DFT results

Within a collision-limit estimate on ωB97M-V//PBE0-D3(BJ), the gas-phase reaction V(O)Et3 → V(O)Et2 + Et (remark: not checked against measurements) is found to have a log10 of an upper bound on the high-pressure rate constant in s⁻¹ at 200 °C of -1.9, a log10 of an upper bound on the high-pressure rate constant in s⁻¹ at 300 °C of 1.7 and a log10 of an upper bound on the high-pressure rate constant in s⁻¹ at 400 °C of 4.2.
Within PBE0-D3(BJ)//ωB97X-D3(BJ), the ZnF + I⁺ + 2e⁻ channel in the electron ionization of gas-phase ZnFI (remark: not checked against measurements) is found to have a 0 K thermochemical limit for the reaction of 13.59 eV.
The reaction OH(surface) + 1/2 F2(g) → F(surface) + 1/2 O2(g) + 1/2 H2(g) on GaN(0001), with OH on three in four of the top Ga atoms and H2O on the rest, after replacing 5.7 OH per nm² by F (1.05 nm² cell) was studied in HSE06//r2SCAN+rVV10 (remark: not checked against measurements; the polar slab has an unscreened field; the starting surface has a lower form), where its mean ΔE_rxn from zero up to this coverage equals -0.60 eV.
Within rev-vdW-DF2, the sublimation 1/2 Ga2(C4H7O3)2(Me)4(s) → GaC6H13O3(g) (C4H7O3 has SMILES COC(=O)C(C)[O-]) (molecular crystal, space group P21/c, Z = 2 in the primitive cell) (remark: this method missed its lab check on differences between like compounds; probably too high, as the crystal has no thermal expansion or disorder) is found to have a S_gas − S_solid at 298 K and 1 bar of 233 J/(mol K).
A B substitutional in diamond cubic silicon (charge state -1, free-carrier scattering neglected, defect concentration 1 × 10²⁰ cm⁻³) was studied in PBEsol (partly with r2SCAN force constants) + T-matrix and Boltzmann transport (remark: the same calculation in r2SCAN missed its lab check on dopants that give free carriers), where its κ_L (300 K, boundary MFP 20 nm) equals 13.1 W m⁻¹ K⁻¹, its κ_L (300 K, boundary MFP 100 nm) equals 27.7 W m⁻¹ K⁻¹ and its κ_L (300 K, boundary MFP 1000 nm) equals 54.1 W m⁻¹ K⁻¹.
Ni_Al–V_Al defect complex in orthorhombic Al₃Ni in Pnma was studied in DFT-PBEsol (remark: the same calculation in r2SCAN missed its lab check on diffusion in compounds; its lowest form is Ni vacancy plus 2 × Ni on Al's site), where its effective formation energy at 300 °C and exact stoichiometry equals 2.34 eV.
Within r2SCAN+rVV10, Cu atom occupying the N lattice site of a freestanding h-BN single layer (remark: the conduction band edge is a weakly bound state; such values missed their lab check) is found to have a charge-state transition level (2+/+) under the CBM of 6.43 eV, a charge-state transition level (+/0) under the CBM of 4.04 eV and a charge-state transition level (0/−) under the CBM of 0.78 eV.
Within hybrid DFT (HSE06), interstitial O in CuAu-I ordered InGaAs2 in P-4m2 (an ordered alloy, in the lowest form on its migration path) (remark: a rival form or path lies close; not checked against measurements) is found to have a defect relaxation volume for q = 0 of 13.9 Å^3.
Interstitial H in beta-Si3N4 in P63/m (charge +1, no free-carrier scattering, 1e20 defects/cm³, averaged over directions) was studied in PBEsol (partly with r2SCAN force constants) + T-matrix and Boltzmann transport (remark: the same calculation in r2SCAN missed its lab check on dopants that give free carriers; the defect's scattering is probably a little low; this method makes the pure crystal's conductivity far too high), where its additional thermal resistivity at 300 K equals 0.98 m K/kW.
CrB-type niobium monoboride ((100)-oriented single crystal, current in the (100) plane at 90° to [001], completely diffuse boundary scattering at the surfaces) was studied in r2SCAN + a Boltzmann size-effect model (remark: not checked against measurements; its bulk resistivity comes from a calculation that missed its lab check), where its square-wire resistivity at 295 K and 5 nm linewidth equals 32.0 μΩ·cm, its square-wire resistivity at 295 K and 10 nm linewidth equals 20.5 μΩ·cm and its square-wire resistivity at 295 K and 20 nm linewidth equals 14.6 μΩ·cm.
a shorted capacitor of polar (Pca21) Hf0.5Zr0.5O2 (001) between Ti-ended TiN(111) electrodes (8 cation planes thick, ordered alloy, at -2% biaxial strain, rock-salt TiN strained to fit the film, abrupt single-domain model, polarization counted from cubic fluorite) was studied in r2SCAN+rVV10 (remark: not checked against measurements), where its through-thickness electric field in the film (positive along P, negative against it) equals -2.4 MV/cm.
Within RPBE ΔSCF on r2SCAN+rVV10 geometries, an O atom (in CO; bonded to C) of reacted COS (split into CO (on Rh) and S (on Rh)) on Rh(111) (clean surface) (surface coverage 1.01 nm⁻²) (remark: its lab check passed, but had no case like this; other products may be lower) is found to have a binding energy of the O 1s photoemission line (zero at the Fermi level, calibrated using one measured line) of 530.35 eV.
the gas-phase reaction Cu(NEtMe) → Cu(NHMe) + C2H4 was studied in CCSD(T)//PBE0-D3(BJ) (remark: not checked against measurements), where its ΔH_298K for the reaction equals 83.4 kJ mol⁻¹.
Within HSE06-D3(BJ)//r2SCAN+rVV10, the reaction O-Hf(NEt2)3* → O-Hf(NHEt)(NEt2)2* + CH2=CH2 (alkene elimination; following O-H* + Hf(NEt2)4 → O-Hf(NEt2)3* + HNEt2; the grafted Hf is bonded to one O and one OH of the surface) on α-cristobalite SiO2(101) with 4.9 single silanols per nm² (1.63 nm² cell) (remark: not checked against measurements) is found to have an overall reaction energy, products separated of 1.25 eV, a reaction energy to the separated products at the best site found of 0.87 eV, an energy of reaction to the adsorbed products (desorption not included) of 0.86 eV and a desorption energy of the volatile product of 0.40 eV.
The etch step CH3F(g) → CH3 (on 1 O) + F (on 1 In and 1 Zn) (CH3F breaking its C-F bond) on bare a-InGaZnO₄ (in-plane supercell area: 1.16 nm2) was studied in RPBE//r2SCAN+rVV10 (remark: not checked against measurements; one patch of a glass that a learned potential made), where its ΔE_ads before reaction (negative if bound) equals -0.26 eV and its reaction energy from the separated reactants to the product equals 0.06 eV.
Within DFT (LDA), the P21/c monoclinic phase of ZrO₂ with Gd dopants on 3.12% of cation sites and Ta co-dopants on 3.12% (zero stress, one Zr₃₀GdTaO₆₄ special quasirandom structure (SQS)) is found to have a ⟨ε^S⟩, static relative permittivity of 19.7, a minimum principal static dielectric constant (clamped, constant strain) of 16.0, an intermediate principal static dielectric constant (strain-clamped) of 20.6 and a largest principal static relative permittivity ε^S of 22.6.
an interstitial O2 molecule in amorphous In-Ga-Zn oxide (In:Ga:Zn = 3:1:1) (at a site beside a void where it rests at charge 0 as a triplet O2 molecule, with O bonded to no metal, and O bonded to no metal) was studied in DFT (r2SCAN) (remark: a learned potential made the glass; not checked against measurements, and a related check on crystals missed; one site in one model; in a larger cell the conduction band may take its electrons), where its effective correlation energy U equals -0.03 eV.
Within ωB97M-V//ωB97X-D3(BJ), the gas-phase dissociative ionization e⁻ + SnEtCl3 → SnEtCl2⁺ + Cl + 2 e⁻ (remark: not checked against measurements) is found to have a 0 K thermochemical limit for the reaction of 11.42 eV.
Within r2SCAN+rVV10//rev-vdW-DF2, the surface reaction SiI₂N(C(CH₃)(NCH₃))(CH₃)(ads) → SiIN(C(CH₃)(NCH₃))(CH₃)(ads) + I(ads) on CoSi₂(111) with Si termination (remark: not checked against measurements) is found to have a ΔE_r (each adsorbed species calculated separately) of -0.54 eV.
Within B2GP-PLYP-D3(BJ)//ωB97X-D3(BJ), the gas-phase dissociative ionization e⁻ + AsCl2(NEt2) → AsCl(NEt2)⁺ + Cl + 2 e⁻ (remark: not checked against measurements) is found to have a 0 K thermochemical limit for the reaction of 9.80 eV.
Pca2₁ ZrO₂ with Ca on 6.25% and W on 6.25% of the cation sites (zero stress, one Zr₂₈Ca₂W₂O₆₄ special quasirandom structure (SQS)) was studied in DFT (r2SCAN), where its ⟨ε^S⟩, static relative permittivity equals 27.9, its κ along the long axis a (static, fixed strain) equals 22.7, its static dielectric constant along b at fixed strain equals 30.3 and its static dielectric tensor component ε_33 at fixed strain, with 3 along the polar axis c equals 30.9.
Within a mean-field microkinetic model on RPBE//rev-vdW-DF2 (worse than guessing on published processes), Ir thermal ALD process IrH(CO)₄/O₃/H₂ on Ir(111) (doses: 10 Pa for 2 s then 100 Pa for 10 s then 100 Pa for 10 s, with 5 s purges) (remark: this model missed its lab check; the model has no sink for the precursor's carbon, so any that stays limits growth; saturation is unsure, as dense layers rebuild the surface; etching; that may be false, as this functional puts deposition too far uphill; etching may be this functional's error) is found to have a net Ir growth per cycle at 200 °C of -5.8e+06 atoms/nm², a net Ir growth per cycle at 300 °C of -5.2e+06 atoms/nm² and a net Ir growth per cycle at 400 °C of -4.8e+06 atoms/nm².
CsCl-type ScPt (crystal structure from r2SCAN) was studied in r2SCAN + Boltzmann transport with a constant mean free path (remark: not checked against measurements; the lattice has imaginary phonons at 295 K in one or more functionals), where its [ρ(B) − ρ(0)]/ρ(0) (orbital, B ⊥ J, mean of three axes, Bλ = 100 T nm) equals 0.79 %, its [ρ(B) − ρ(0)]/ρ(0) (orbital, B ⊥ J, mean of three axes, Bλ = 1000 T nm) equals 17 %, its ordinary (orbital) longitudinal magnetoresistance averaged over three axes at a field–mean-free-path product of 100 T nm equals 0.42 % and its ordinary (orbital) longitudinal magnetoresistance averaged over three axes at a field–mean-free-path product of 1000 T nm equals 8.1 %.
a free-standing Hf₀.₅Zr₀.₅O₂ slab (parent phase: polar orthorhombic Pca21, orientation: (111), cation layers: 5) (polar c axis, layer-by-layer Hf/Zr ordering, no adsorbates) was studied in r2SCAN on r2SCAN+rVV10 geometries (remark: not checked against measurements), where its energy of the parent bulk crystal relative to the bulk monoclinic (P21/c) phase equals 54.6 meV per cation and its E_vac(P+ face) − E_vac(P− face) equals -1.91 eV.
Within ωB97X-D3(BJ), gaseous SnClBr (name: bromochlorotin) is found to have a harmonic vibrational wavenumber (mode 1 of 3, in increasing order) of 107 cm-1, a harmonic vibrational wavenumber (mode 2 of 3, in increasing order) of 261 cm-1 and a harmonic vibrational wavenumber (mode 3 of 3, in increasing order) of 364 cm-1.
Within harmonic transition-state theory on RPBE//rev-vdW-DF2, CHCCHCHC* dissociation into CCHCHC* and CH* on the Al-terminated θ-CuAl₂(001) surface (remark: the surface itself rearranges) is found to have a log10 of the forward rate constant in s⁻¹ at 200 °C of -4.9, a log10 of the forward rate constant in s⁻¹ at 300 °C of -1.7, a log10 of the forward rate constant in s⁻¹ at 400 °C of 0.5 and a common logarithm of the rate constant of the back reaction in s⁻¹ per site, at 300 °C and unit coverages of 1.1.
Within transition-state theory on optB88-vdW//r2SCAN+rVV10, aniline adsorbed on bare Cu(111) slab (10 Pa gas pressure, 0.88 nm² cell) (remark: not checked against measurements) is found to have a log10 of the equilibrium fractional coverage by the intact molecule at 250 °C, ignoring reactions of -4.5.
Within LDA on r2SCAN+rVV10 geometries, the 6-cation-layer rutile (P42/mnm) TiO₂(100) slab in vacuum (cell: 2×2, cell area: 54 Å², HCl uptake: 3 per face per cell) (remark: not checked against measurements) is found to have a surface energy γ (mean of both faces, relative to the crystal and free HCl at 0 K) of 0.0 J/m² and an integral adsorption energy per HCl, starting from the uncovered film (negative for exothermic uptake) of -1.237 eV.
W on Al's site in alpha-Al2O3 in R-3c (in its lowest form at each charge) was studied in hybrid DFT (HSE06) (remark: the supercell may bias an open shell's anisotropy; not checked against measurements), where its ΔE^f (q = +2, E_F = E_v, hydrostatic, ΔV/V_0 = -1.5%) equals 230 meV, its ΔE^f (q = +2, E_F = E_v, hydrostatic, ΔV/V_0 = +1.5%) equals -222 meV, its E_form(ε_biax = -2%) − E_form(ε_biax = 0), (001) plane, q = +2, E_F = E_V equals 576 meV, its E_form(ε_biax = +2%) − E_form(ε_biax = 0), (001) plane, q = +2, E_F = E_V equals -131 meV, its formation enthalpy change of the defect in charge state +2 with uniaxial loading along [100] to -1% strain, preferred orientation, Fermi energy at the valence-band edge equals 76 meV and its formation enthalpy change of the defect in charge state +2 with uniaxial loading along [100] to +1% strain, preferred orientation, Fermi energy at the valence-band edge equals -43 meV.
the reactant complex of the gas-phase reaction Al(CH3CH(CH3)O)(CH3)2 + SiH(OSiH3)3 → AlH(CH3CH(CH3)O)(CH3) + Si(CH3)(OSiH3)3 (singlet; second reactant: a molecular model of a hydride; surface modeled: silica) was studied in ωB97X-D3(BJ), where its r(Al–C) of the scissile bond equals 1.95 Å, its Mayer bond index of the Al-C bond that the reaction cleaves equals 1.15, its r(Si–H) of the scissile bond equals 1.47 Å, its Mayer bond index of the Si-H bond that the reaction cleaves equals 0.97, its Al-H internuclear distance for the bond formed in going from reactants to products equals 3.31 Å and its Al-H Mayer bond order (bond formed by the reaction) equals 0.00.
Within HISS, O vacancy near the amorphous HfO₂/amorphous InGa₃Zn₂O₈ interface (at a depth of 5.8 Å in amorphous HfO₂ from interface 1) (remark: one site in one model; shallow levels aren't counted; a lower structure may be missing) is found to have a most stable charge state over the full E_F range of the a-InGa₃Zn₂O₈ bandgap of 2 e.
A Ga atom (bonded to 4 O; to 5 O without the defect; 2.38 Å from the defect) at an O vacancy (charge +2; the missing O was bonded to 3 Ga; nearest metals Ga at 2.4 Å, Ga at 2.4 Å, Ga at 3.0 Å, Ga at 3.2 Å and Ga at 3.5 Å) in amorphous form of Ga₂O₃ was studied in LAK on r2SCAN geometries (remark: such values missed their lab check; a learned potential made the glass; includes a lasting rearrangement of the glass; the sign means little, as η is near 1), where its quadrupole interaction constant C_Q of the ⁷¹Ga nucleus equals 21.9 MHz.